First-principles data

HSE06 gives Ag₆(PF₆)F₆ (space group R3̄) a calculated band gap Eg of 0.0 eV.
DD-r2SCANH with spin-orbit coupling predicts that K₂ThS₃ (space group C2/m) has a DD-r2SCANH minimum direct gap minus fundamental gap of 0.02 eV.
PET-OMATPES, in a cluster expansion on structures that the potential relaxed and DFT didn't gives Co₃GaGe₂ (space group P6/mmm) (pair: Ga Ge) (remark: or higher) a temperature of complete disorder from a cluster expansion fitted to a machine-learned potential of 4000 K.
a photodiode's simulation (drift-diffusion, with HSE06's gap and AMSET on r2SCAN's bands) predicts that Rb₂HfS₄ (space group Pbca) has a photodiode 3 dB bandwidth of 0.99 GHz, a bandwidth × quantum efficiency of 0.99 GHz, a photocurrent density at saturation of 83.2 A/cm² and a QE (λ = 266 nm) of 100 %.
r²SCAN gives SmCu4P2 (space group P42/mnm) a minimum over directions of the phonon-limited resistivity ρ at 300 K (r2SCAN, with SOC correction if any) of 19.26 uOhm cm.
r2SCAN+U predicts that Zn2Ti3O8 (space group P63mc) has a four-phonon scattering fraction for heat-carrying modes at 300 K from the Boltzmann transport equation with r2SCAN+U of 14.3 %.
Boltzmann equation in r2SCAN, with Mn's mass set to 300 predicts that Mn2CrSbO6 (space group R3) (temperature: 300, mass of: Mn, mass: 300.0) (remark: without scattering by spins) has a κL along b at 300 K (r2SCAN, phonon BTE, modified mass for one element) of 7.53 W/(m·K) and a r²SCAN Boltzmann transport lattice thermal conductivity κ_lat along c at 300 K with an artificial mass for one element of 5.87 W/(m·K).
r²SCAN gives the Li₄TeO₅(001) surface (space group P1̄) a surface energy of 0.7 J/m^2.